Computed values

Formula; Symmetry; Case; Method; Remark; Result
Pb₂SSe; -; sheet, biaxially strained in plane by +0.5%; PBE; doubtful; E_vac − E_VBM 4.5 eV
InBNSb; Pmm2; -; PBEsol; -; "electronic density of states near the Fermi level (within about 0.2 eV) 0.253 states/eV per atom; Fermi velocity averaged over the Fermi surface 7.302 10⁵ m/s"
Hf₂PbBaO₆; P4/mmm; under 2.5 GPa; PBEsol; doubtful; hole effective mass (harmonic mean over directions) 1.557 m0
MoZr₂N₃; P3̄m1; uniaxial strain ∥ [0001]: -2.4%; LDA; -; electronic density of states near the Fermi level (within about 0.2 eV) 0.525 states/eV per atom